DFT results

Calculations on Fe4SnSe3S2 (space group P21/m) with r2SCAN+rVV10 yield a net spin moment of 0.00 μB per atom. With r2SCAN meta-GGA, we obtain for Y3B2 (space group No. 187) an E_form of -0.32 eV per atom. Calculations on WMo2O7 (space group No. 127) with r2SCAN+rVV10 (remark: the magnetic order is undecided) yield a net spin moment of 0.06 μB per atom. Calculations on B2S3 (boron trisulfide) (space group No. 1) (start: HSE06) with G0W0 from HSE06 yield a smallest direct quasiparticle gap from G0W0 on top of HSE06 of 5.57 eV and a minimum direct gap minus fundamental gap (G0W0 on HSE06) of 0.00 eV. With PBEsol+DMFT at 600 K with a fixed double counting, paramagnetic, we obtain for Cr4VWS12 (space group No. 38) (double counting: fixed, bands: pbesol, kelvin: 600) a PM-state E_gap (DMFT) of 0.0 eV, a DFT+DMFT mass enhancement factor of 1.53, a γ_DMFT per f.u. of 18.8 mJ/(mol K²), a DMFT local moment m_loc on long timescales of 0.57 μ_B and a maximum root-mean-square z component of the instantaneous local moment in DMFT of 2.06 μ_B. Calculations on Sc2Ge2Te5 (space group No. 164) with r2SCAN+rVV10 yield an E_form of -0.77 eV per atom. Calculations on Ca3LaAs3 (space group No. 161) with HSE06 hybrid DFT yield a computed direct band gap of 1.60 eV and a computed fundamental gap including spin–orbit effects of 0.97 eV. With r2SCAN meta-GGA, we obtain for YMnZr2N4 (space group No. 160) an average volume per atom of 12.8 Å³/atom. Calculations on NiFe2O4 (space group Imma) with r2SCAN+U yield a net spin moment of 0.00 μB per atom. When NiFe2O4 (spinel, Fd-3m) is measured, the saturation moment per atom is 0.329 μB (low temperature). With r2SCAN+rVV10, we obtain for Ga2C2ON4 (space group P1) a net spin moment of 0.00 μB per atom. Calculations on MgMn2Se3 (space group P63/mcm) with HSE06 hybrid DFT yield a computed direct band gap of 3.00 eV. Calculations on TiGe2N4 (space group Pnma) with r2SCAN meta-GGA yield an average volume per atom of 12.2 Å³/atom. With r2SCAN+rVV10, we obtain for the (0001) facet of 2H-vanadium(IV) sulfide a valence band maximum below the vacuum level of 6.21 eV. With r2SCAN meta-GGA, we obtain for TiWN3 (space group Cmcm) (no spin) a mass per unit volume of 8.07 g/cm3, an atomisation energy per atom of 6.28 eV per atom and an electronic density of states at the Fermi level N(E_F) of 0.088 per eV per atom. Calculations on AlMo3N5 (space group P4/nmm) with r2SCAN meta-GGA yield a mass per unit volume of 6.16 g/cm3, an energy above the convex hull of competing phases of 277 meV per atom, an atomisation energy per atom of 5.46 eV per atom and an electronic density of states at the Fermi level N(E_F) of 0.19 per eV per atom. With r2SCAN+rVV10, we obtain for HfTi2O6 (space group No. 60) (non-spin-polarized) an average volume per atom of 10.4 Å³/atom. With r2SCAN meta-GGA, we obtain for YCo10Al2 (space group No. 71) an E_form of -0.13 eV per atom. With r2SCAN+rVV10, we obtain for La4CuP4O (space group C2/m) an average volume per atom of 23.3 Å³/atom. Calculations on Y2Mn3P4 (space group Cmc21) with r2SCAN+rVV10 yield a mass per unit volume of 4.31 g/cm3, an atomisation energy per atom of 4.79 eV per atom and an electronic density of states at the Fermi level N(E_F) of 0.172 per eV per atom. Calculations on CsRb2TlAt4 (space group No. 123) with r2SCAN+rVV10 yield a mass per unit volume of 6.30 g/cm3 and an energy above the convex hull of competing phases of 12 meV per atom. Calculations on Sn2OF2 (space group P21/c) with r2SCAN+U+rVV10 yield a net spin moment of 0.00 μB per atom. With r2SCAN meta-GGA, we obtain for MnO (manganous oxide) (space group No. 15) a net spin moment of 0.00 μB per atom. With r2SCAN+rVV10, we obtain for La3MoAs5 (space group No. 62) a net spin moment of 0.00 μB per atom. With r2SCAN meta-GGA, we obtain for Mn3InAl5 (space group No. 129) an average volume per atom of 15.5 Å³/atom.